Computed values

C30H24N4O2 (P1)
functional: r²SCAN+rVV10
carbon 2p occupation number per atom: 2.7
C 2p-band center vs. VBM (occupied states): -5.14 eV
hydrogen 1s occupation number per atom: 0.7
H 1s-band center vs. VBM (occupied states): -5.97 eV
oxygen 2p occupation number per atom: 4.6
O 2p-band center vs. VBM (occupied states): -4.66 eV

BaCuTe2S4 (I-42m)
functional: r2SCAN
L* (CIELAB colour): 64
a*: 8
b*: 5
metric chroma C*ab: 10

ZnInGaTe2Se2 (P1)
functional: r²SCAN+rVV10
selenium 4p occupation number per atom: 4.6
Se 4p-band center vs. VBM (occupied states): -2.60 eV

Pd3AuBi8 (R-3)
functional: r²SCAN+rVV10
average atomic basin volume of palladium from Bader analysis: 21.0 Å^3
average atomic basin volume of gold from Bader analysis: 25.1 Å^3
average atomic basin volume of bismuth from Bader analysis: 28.0 Å^3

Sr2RhPtZn (Imm2)
functional: r2SCAN
volume per atom: 23 A^3/atom

Ba2Pd3ZnGe4 (P-4m2)
functional: r2SCAN
avg. Bader charge (Ba): 1.26 e
avg. Bader charge (Pd): -0.66 e
avg. Bader charge (Zn): 0.13 e
avg. Bader charge (Ge): -0.17 e

VWMoCr (F-43m)
functional: r2SCAN
L* (CIELAB colour): 81
a*: 2
b*: 1
metric chroma C*ab: 2

La5Ga2Bi2 (Cmce)
functional: r²SCAN+rVV10
lanthanum 5d occupation number per atom: 2.0
La 5d-band center vs. EF (occupied states): -1.71 eV
lanthanum 4f occupation number per atom: 0.1
La 4f-band center vs. EF (occupied states): -1.20 eV
gallium 4s occupation number per atom: 1.2
Ga 4s-band center vs. EF (occupied states): -5.63 eV

CrPt6Ga (P4/mmm)
functional: r2SCAN
DOS at EF: 1.16 per eV per atom

Ni12Sn3As (P4/mmm)
functional: r2SCAN
bandwidth of hyperbolic dispersion: 0.00 eV
average imaginary part of the interband relative permittivity (800–2500 nm): 61

MgNi7 (Fm-3m)
functional: r2SCAN
E_form: 0.0 eV per atom

KNaSnS3 (Cmcm)
functional: r²SCAN+rVV10
potassium 3p occupation number per atom: 6.0
K 3p-band center vs. VBM (occupied states): -13.25 eV
tin 5s occupation number per atom: 1.2
Sn 5s-band center vs. VBM (occupied states): -8.25 eV
tin 5p occupation number per atom: 2.1
sulfur 3p occupation number per atom: 4.9

Pt2Sn3 (P63/mmc)
functional: r2SCAN
single-crystal elastic constant C11: 165 GPa
single-crystal elastic constant C12: 110 GPa
single-crystal elastic constant C13: 78.6 GPa
single-crystal elastic constant C33: 207 GPa
single-crystal elastic constant C44: 33.4 GPa

CaRuO3 (R-3c)
functional: r2SCAN
ρ_calc: 5.50 g/cc

Ca2In3Ga2 (C2/m)
functional: r2SCAN
bandwidth of hyperbolic dispersion: 0.00 eV
average imaginary part of the interband relative permittivity (800–2500 nm): 41

Zr2RuPdSb2 (I-42d)
functional: r2SCAN
electron density-of-states effective mass: 1.3 m_e
CB effective density of states at 300 K: 3.9e+19 per cm³
energy of the next conduction band above the lowest one: 0.00 eV
hole eff. mass: 0.75 m_e
mh* (DOS): 2.1 m_e
effective valence band density of states (300 K): 7.8e+19 per cm³